First-principles data

compound; symmetry; case; method; remark; result
hydrogen-passivated Ge(100)-2×1 surface with one hydrogen atom on each dimer atom; -; etch step (*Ge)2(*GeH)Ge(OH) + H2O(g) → (*Ge)(*GeH)Ge(OH)2 + *GeH (H2O breaking the Ge-Ge back bond), simulation box with 1.28 nm² in-plane area; r2SCAN+rVV10; not checked against measurements; "adsorption energy before reaction (negative if bound) -0.50 eV; reaction energy (from the separated reactants to the product) 0.40 eV"
rhombohedral LaAlO₃; R3̄c, No. 167; Co-on-Al substitution (CoAl), ground-state structure at each charge state q; HSE06; "a doubtful electronic state; not checked against measurements"; transition level above valence band (+1/0) 0.97 eV
dissociation of WCl₆* into WCl₅* and Cl* on the Si-terminated (112) surface of tetragonal WSi₂ precovered with 6.4 Cl atoms/nm²; -; slab area 1.24 × 10⁻¹⁴ cm² per cell; rev-vdW-DF2; "the layer has a lower arrangement that the search missed; the barrier may be too high, as the path starts above the reactants' lowest state; the surface itself rearranges; the layer rearranges into a higher form than its reference, and a lower one may exist; may include a further rebuilding of the surface"; "W-Cl distance in the transition state (breaking bond) 3.05 Å; magnitude of the transition state's imaginary frequency (rigid slab) 23 cm-1; net Bader charge on the adsorbate in the transition state -0.99 e; zero-point correction to the forward barrier -0.01 eV"
amorphous phase of La₂Si₂O₇; -; reaction Si-O + H2 → Si-H + H-O of one molecule with one Si-O bond, one site selected for a low-lying product, d(Si–O) = 1.64 Å, attacked Si with 4 O neighbors, leaving O with 1 Si and 2 La, ∠ at O = 96° and 108° from this bond; r2SCAN on r2SCAN+rVV10 geometries; "barely checked against measurements; a learned potential made the glass; other bonds change too; probably about 0.2 eV too low, to judge by coupled cluster on molecules; the search is unsure in glasses with a metal; the highest of 3 saddles; a higher saddle may lie on the way"; transition-state energy (relative to the free gas and the empty glass) 1.56 eV
C₂H₅ on the (111) surface of iridium precovered with 2.9 PF₃ species per nm²; -; slab area 1.03 × 10⁻¹⁴ cm² per cell; rev-vdW-DF2; this method missed its lab check on clean surfaces; "formation energy (against CH4(g) and H2(g)) 0.75 eV; change in adsorption energy from the clean surface (positive if weaker) -0.02 eV"
Mo; Im3̄m, No. 229; chromium atoms randomly occupying molybdenum lattice sites, defect-to-lattice-site ratio 25.0:100, initial spin moments aligned parallel; LDA on PBEsol geometries; from only two cells; density of states at the Fermi level 0.65 states/(eV atom)
amorphous indium gallium zinc oxide with an atomic ratio of In:Ga:Zn = 2:1:2; -; "In atom (with a share of the trapped electrons; neighbours O at 2.17, 2.21, 2.28, 2.29 and 2.33 Å; nearest metal In at 2.84 Å; 3.04 Å from the defect) at interstitial H (charge -1; as a hydroxyl; nearest metals Zn at 2.5 Å, In at 2.7 Å, In at 2.8 Å, In at 3.0 Å and Zn at 3.1 Å)"; r2SCAN; "a learned potential made the glass; metals trap two of the electrons, and in HSE06 such forms are almost never as stable as charge +1; includes a lasting rearrangement of the glass"; gain of s electrons in the atom's sphere (relative to the same atom without the defect) 0.06
bixbyite In2O3; Ia-3; Se on O's site, net spin 1 μB at charge +3 and 0 μB at charge +2, in a metastable form at charge +2; HSE06; "it has rearranged away from the named sites; one charge is never the lowest (negative U); such values missed their lab check"; "relaxation energy (charge +3, from the geometry of charge +2) 1.06 eV; Huang Rhys factor (charge +3, from the geometry of charge +2) 57; effective phonon energy (charge +3, along the +3/+2 configuration coordinate) 16 meV; relaxation energy (charge +2, from the geometry of charge +3) 1.29 eV; Huang Rhys factor (charge +2, from the geometry of charge +3) 67; effective phonon energy (charge +2, along the +3/+2 configuration coordinate) 17 meV"
Au; Fm3̄m, No. 225; substitutional Sc (ScAu); r2SCAN; -; "Bader charge of Sc 1.74 e; magnetic moment of Sc 0 μB; relaxation volume 1.9 Å³; shortest Sc-Au distance 2.90 Å"
hydroxylated anatase TiO₂(001) surface (4.7 terminal OH/nm²); -; "surface O atom (bonded to Ti, and to Ti of the adsorbate; 0.4 Å above the adsorbate-free surface's top heavy atom) beside the adsorbed product of the step O-Ti(C5Me5)(OMe)2* + H2O → O-Ti(C5Me5)(OH)(OMe)* + MeOH (earlier: Ti(C5Me5)(OMe)3 binds at O-H and loses OMe as MeOH), θ = 0.78 nm⁻²"; r2SCAN+rVV10; "the real surface's full reconstruction is left out; the product may have lower forms"; "bond length O-Ti 1.84 Å; bond length O-Ti (to the adsorbate) 1.83 Å"
initially bare Si(111), with adatoms and rest atoms (2×2), after adsorbing 5.2 Cl per nm²; -; 1.53 nm² cell; r2SCAN+rVV10; a rebuilt layer, which a real surface needn't reach; "mean Bader charge before the modification (surface Si bonded to 1 Cl of the added atoms) 0.02 e; mean Bader charge after the modification (surface Si bonded to 1 Cl of the added atoms) 0.70 e; mean length of the intact back bonds to Si before the modification (surface Si bonded to 1 Cl of the added atoms) 2.389 Å; mean length of the intact back bonds to Si after the modification (surface Si bonded to 1 Cl of the added atoms) 2.371 Å"
reaction C2H6* → 2 CH3* on Al/Cu-terminated θ-CuAl2(101); -; -; rev-vdW-DF2; -; "C-C distance in the transition state (breaking bond) 2.41 Å; magnitude of the transition state's imaginary frequency (rigid slab) 539 cm-1; net Bader charge on the adsorbate in the transition state -0.41 e; zero-point correction to the forward barrier -0.17 eV"
hydroxylated monoclinic HfO2(001), with 7.6 bridging OH per nm²; -; ordered monolayer of the aminosilane C14H16F17NSi (O-H* + R-SiMe2(NMe2) → O-SiMe2R* + HNMe2, R = 1H,1H,2H,2H-perfluorodecyl), 2.53 molecules per nm², 2 per cell; rev-vdW-DF2; -; "number of gauche bonds in the tails 0 per cell; mean number of bonds to the surface 1 per molecule; mean bond length from the molecule's Si to the surface's O 1.69 Å"
non-defective Ga-O bond near the Al₂SiO₅-on-GaN(0001) interface; -; 0.1 Å into the amorphous Al2SiO5 from interface 1, the Ga face, (0001), of GaN against Al2SiO5, total charge 0, reaction: Ga-O + H2 → Ga-H + H-O; RPBE; "one path at one site in one model; the products have a lower arrangement; not checked against measurements"; "reverse barrier 0.16 eV; reaction energy (final less initial state) 1.10 eV"
N₂H₄(ads) → NH₂NH(ads) + H(ads) on Ru(0001) at a F precoverage of 11.8 nm⁻²; -; slab area 1.02 × 10⁻¹⁴ cm² per cell; harmonic transition-state theory on r2SCAN+rVV10//rev-vdW-DF2; "the same calculation in rev-vdW-DF2 missed its lab check on clean surfaces' barriers; the barrier may be too high, as the path starts above the reactants' lowest state; any barrier to entering the layer is left out"; log10 of the reaction probability per collision from the gas (300 °C, if the layer doesn't block it) 0.0
the reaction Si3H8* → SiH3SiH2* + SiH3* on Ni/Si-terminated NiSi(111) precovered with 2.6 PF3 per nm²; -; 1.16 nm² cell; harmonic transition-state theory on r2SCAN+rVV10//rev-vdW-DF2; "the same calculation in rev-vdW-DF2 missed its lab check on clean surfaces' barriers; an adsorbed state may be short-lived; the layer rearranges into a higher form than its reference, and a lower one may exist; a lower path, on which other bonds change too, may exist"; "log10 of the forward rate constant in s⁻¹ (200 °C) 1.9; log10 of the forward rate constant in s⁻¹ (300 °C) 3.5; log10 of the forward rate constant in s⁻¹ (400 °C) 4.7"